Within LAK, Rb2TeBr2Cl2I2 (C2/m) (remark: doubtful: it includes the strain energy of another functional's geometry) is found to have an energy of mixing from Rb2TeBr4I2 and Rb2TeCl4I2 in the I4/m structure of -0.065 meV/atom.